formula; case; theory; remark; result
beta-trisilicon tetranitride; H_i-C_Si associate, minimum-energy configuration at every charge state; hybrid DFT (HSE06); not checked against measurements; "ΔEf (q = -3, EF = E_VBM) at a hydrostatic volume change ΔV/V0 = -1.5% 122 meV; ΔEf (q = -3, EF = E_VBM) at a hydrostatic volume change ΔV/V0 = +1.5% -143 meV; formation energy at -2% (001) biaxial strain relative to the unstrained crystal, charge state -3, Fermi level at the valence band maximum 160 meV; formation energy at +2% (001) biaxial strain relative to the unstrained crystal, charge state -3, Fermi level at the valence band maximum -461 meV; formation enthalpy change of the defect in charge state -3 with uniaxial loading along [100] to -1% strain, preferred orientation, Fermi energy at the valence-band edge -128 meV; formation enthalpy change of the defect in charge state -3 with uniaxial loading along [100] to +1% strain, preferred orientation, Fermi energy at the valence-band edge -142 meV"
low quartz (silicon dioxide); Mg_Si-C_O associate, charge 0, spin 1, about C1 symmetry, nucleus: O with 2 Si at 1.61 to 1.62 Å, 3.09 Å from the atom with the most spin; hybrid DFT (HSE06); the ground state is unsure; "¹⁷O principal hyperfine coupling constant (smallest in magnitude) -4.20 MHz; intermediate-magnitude principal value of the ¹⁷O hyperfine tensor -4.23 MHz; ¹⁷O principal hyperfine coupling constant (largest in magnitude) -7.32 MHz; core-polarization contribution to the ¹⁷O isotropic hyperfine coupling constant 0.54 MHz"